[MACE-MPA-0 (machine-learned potential)] AgCuAl2O4 [P-6m2, #187], -3.6% biaxial strain parallel to (0001): E_strained − E_unstrained = 34.50 meV atom⁻¹, mean biaxial stress (tension positive) = -15.30 GPa
[r²SCAN] LaMg [Imma, #74]: e-ph coupling constant = 0.776, mean free path l_e of conduction electrons at 300 K = 3.264 nm
[PBEsol] KLi2SbS4 [I-42m, #121], +4.5% [110]/[001] shear strain: ε(0) = 8.1
[PBEsol] In2Ga2BNP4 [Cm, #8]: Ga4BNP4–In4BNP4 mixing energy (Cm endmembers as reference) = 32.54 meV atom⁻¹
[LDA] ordered MgS0.4Te0.6 [I-4m2, #119] (remark: doubtful: it includes the strain energy of another functional's geometry): formation enthalpy = -1.07 eV/atom
[HSE06] ordered Mg0.625Cd0.125Zn0.25O [P4/mmm, #123], at a pressure of 2.5 GPa: relative volume change = -1.471 %
[MGGAC] MnNi2O6 [P-31m]: max. atomic spin moment m_s = 2.840 μB
[r²SCAN+rVV10] TaPtCu4 [F-43m, #216]: formation enthalpy = -0.21 eV/atom
[r²SCAN] AgNi3AuSn [R3m, #160] (remark: doubtful: the cell and its end members may not have kept one structure): AgNi4Sn–AgAu4Sn mixing energy (F-43m endmembers as reference) = 43.69 meV atom⁻¹
[MS0] WRe3S6Te2 [P3m1, #156] (remark: doubtful: it includes the strain energy of another functional's geometry): formation enthalpy = -0.14 eV/atom
[PBEsol] VCr2Rh9 [P-3m1, #164] (remark: without LO-TO splitting): highest optical phonon frequency at Γ = 278 cm⁻¹
[DD-r²SCANH] BaAuO4 [P-1, #2]: calculated VBM–CBM gap = 2.66 eV
[PBEsol] BaCaHf2O6 [Imm2]: formation enthalpy = -3.39 eV/atom
[CAM-B3LYP] ordered Hg0.2Cd0.8S0.2Se0.8 [Imm2, #44]: calculated minimum direct energy gap = 3.541 eV
[r²SCAN] TiAgZnSn [P4mm]: crystal density = 7.877 g/cc, average nearest-neighbour interatomic distance = 2.797 angstrom, lattice parameter a = 3.032 angstrom, c-axis length = 7.792 angstrom, Sn-site bond length averaged over the 12 nearest neighbours = 3.070 angstrom
[HSE06] LiAg2BiCl6 [R3]: calculated VBM–CBM gap = 4.31 eV
[r²SCAN] Sc2ZnAl3 [R-3m, #166], +1.5% biaxial strain parallel to (0001): volume per atom = 18.0 Å³/atom
[PBEsol] Heusler Ru2MnGa [Fm-3m, #225] (remark: not the ground state): volume per atom = 12.9 Å³/atom
[PBEsol] ordered LiAlSe0.5Te1.5 [C2, #5]: ε(0) = 8.3
[PET-OMat-S (machine-learned potential)] CsAg2RhF6 [R-3, #148], +1.6% [11-20] uniaxial strain: volume per atom = 18.6 Å³/atom
[G0W0+BSE] GeTiO4 [Cc], -1% biaxial strain in the (100) plane: binding energy of the lowest zero-momentum exciton = 2.110 eV, lowest bright exciton energy = 5.334 eV, 589 nm refractive index with excitonic contributions included = 1.713
[LDA] Li2CdGeSe2Te2 [Fmm2, #42], +2% biaxial strain parallel to (010): volume per atom = 26.6 Å³/atom
[r²SCAN] Hg7Se6Te [R3m, #160], at a pressure of 1 GPa: lattice parameter a = 4.383 angstrom, c-axis length = 75.17 angstrom, crystal density = 7.987 g/cc, average nearest-neighbour interatomic distance = 2.668 angstrom, shortest bond length from Hg to its first coordination sphere = 2.633 angstrom, longest Hg–neighbour distance in the first coordination sphere = 2.819 angstrom
[HSE06] ordered Al0.5In0.5P0.25As0.25Sb0.5 [Fmm2, #42]: calculated VBM–CBM gap = 0.87 eV